{"compound": "InGa₂Al₂P₅", "space_group": "Cm, monoclinic", "method": "GFN1-xTB (tight binding)", "compression modulus [GPa]": 71}